Simulation summary

r²SCAN + transition-state theory run on interstitial hydrogen in amorphous indium zinc oxide (In:Zn = 2:1), averaged over samples (remark: a learned potential made the glass; the activation energy is too high, to judge by measurements) finished: activation energy for defect diffusion (charge +1, 100–400 °C) = 1.27 eV
r²SCAN-D4//ωB97X-D3(BJ) run on C2H4⁺ + Au + 2e⁻ fragmentation channel of gas-phase Au(C2H4) under electron ionization (remark: not checked against measurements) finished: minimum energy thermochemically required for the reaction at 0 K = 10.98 eV
detailed balance with unit sticking on RPBE//rev-vdW-DF2 run on CHCF on Ir(111) (remark: the same calculation in rev-vdW-DF2 missed its lab check on binding energies) finished: base-10 logarithm of the desorption rate constant in s⁻¹ at 200 °C = -13.3, base-10 logarithm of the desorption rate constant in s⁻¹ at 300 °C = -7.9, base-10 logarithm of the desorption rate constant in s⁻¹ at 400 °C = -4.2
optB88-vdW//rev-vdW-DF2 run on CH3C(O)2CHC(CH3)O on Ru(0001) (remark: the same calculation in rev-vdW-DF2 missed its lab check) finished: reaction energy to form it from the gases CH4, H2O and H2 = 3.96 eV
DFT-HSE06 run on hexagonal La2O3, N_O-N_O associate, most stable geometry for each charge state (remark: the supercell may bias an open shell's anisotropy; not checked against measurements) finished: strain derivative of the defect formation energy, dE_f/dε, for biaxial tension in the (001) plane, q = +2, EF at the VBM = -104 meV/%, strain derivative of the defect formation energy for uniaxial stress along [100] (tensile strain positive), charge state +2, EF at the VBM, minimum over defect orientations = -33 meV/%, max ∂E_form/∂ε for [100] uniaxial stress, tension positive, maximum taken over orientations, charge state q = +2, εF = VBM = -8 meV/%
HSE06+rVV10 on r²SCAN+rVV10 geometries run on one Mg atom on free-standing monolayer 1T-PtSe2 with two Se vacancies, one in each face and as close as they can be (remark: not checked against measurements; leaving the opening costs more) finished: through-plane migration barrier across the sheet from the landing site = 1.07 eV
transition-state theory on rev-vdW-DF2//r²SCAN+rVV10 (no better than guessing on published processes) run on bare Ru(0001) versus amorphous HfO2 with 6.7 OH per nm², initial uptake of tricarbonyl(trimethylenemethane)ruthenium after the inhibitor butylphosphonic acid (100 Pa; a layer with a one-molecule gap in each cell wherever it stays), precursor at 10 Pa (remark: this method missed its lab check on sticking probabilities; first steps on ideal surfaces, not a film's selectivity; one patch of a glass that a learned potential made; the limits are for a further step that takes 1 s or no time; this approach missed its lab check on selectivity; uptake on HfO2 may be too high; uptake on Ru(0001) is rough) finished: minimum log10 ratio of the uptake rate on Ru(0001) to that on HfO2 at 150 °C = -17.3, minimum log10 ratio of the uptake rate on Ru(0001) to that on HfO2 at 250 °C = -13.9, upper estimate of log10 of the uptake rate on Ru(0001) relative to HfO2 at 150 °C = -13.4, upper estimate of log10 of the uptake rate on Ru(0001) relative to HfO2 at 250 °C = -8.6
PBE0-D3(BJ) on r²SCAN+rVV10 geometries run on organosilicate glass (SiCOH) with two methyl groups to three Si (modelled as Si27C18O45H54), one Cl2 molecule, at one cell's bottleneck, centred 1.74 Å from the nearest atom of the undisturbed glass, closest contact Cl to H 2.47 Å (remark: not checked against measurements; the glass is a bond-switching model; for the intact gas, which may also react with the glass; what the saddle joins is unconfirmed; a lower path may be missing; the top is approximate, as no saddle converged) finished: overall permeation barrier along the optimal minimum-energy path (MEP) through the glass, referenced to the isolated gas species = 0.38 eV, activation energy for diffusion, from the most stable site to the top of the easiest path through the glass = 0.79 eV
r²SCAN-D4/SMD//B3LYP-D4 run on the aqueous cleavage of the Ge-Si bond of Ge(OH)2F-SiH3 (a cluster model of SiGe) by OH⁻, 3 further explicit waters, etchant at 1 mol/L, associative path (remark: this method missed its lab check; the change with temperature is unreliable; ωB97M-V's barriers for Ge and SiGe are far above those from measured etch rates) finished: common logarithm of the transition-state theory (TST) rate per bond per second in 1 molar etchant at 80 °C = -4.2
DD-PBE0 on HSE06 geometries run on β-Si3N4 (space group P63/m), P on Si's site next to interstitial H, charge -1, spin 1/2, about C1 symmetry, nucleus: P with 2 N at 1.74 to 1.76 Å, part of the defect and with the most spin (remark: this charge is never the stable one; the isotropic part lacks core polarization) finished: isotropic hfcc a(³¹P) = 299 MHz, anisotropic part of the ³¹P hyperfine tensor, (A∥ − a_iso)/2 = 274 MHz
ωB97M-V//ωB97X-D3(BJ) run on gas-phase dissociative ionization e⁻ + NbO(OMe)3 → Nb(OMe)3⁺ + O + 2 e⁻ (remark: not checked against measurements) finished: minimum energy thermochemically required for the reaction at 0 K = 13.30 eV
r²SCAN+rVV10 run on a-HfO2 with a surface OH coverage of 6.7 per nm², reaction Hacac → acac* + H* (by O-H scission; Hacac = acetylacetone (enol)), 1.19 nm² supercell (remark: not checked against measurements; one patch of a glass that a learned potential made) finished: reaction energy from the separated reactants to the adsorbed products = -1.30 eV